- quartz-type GeO2, biaxially strained by +2.4% in the (0001) plane, cell otherwise fixed: HSE06@PBE computed E_gap 5.22 eV; vs experiment: unstrained GeO2 (hexagonal, quartz type, P3121): band gap 6.6 eV